First-principles data

crystal; symmetry; theory; direction-averaged hole mass [m0]
BaSnS2; P21/c; r2SCAN+rVV10, averaged at 300 K; 0.66
SrTeI; P21/c; r2SCAN+rVV10, averaged at 300 K; 0.17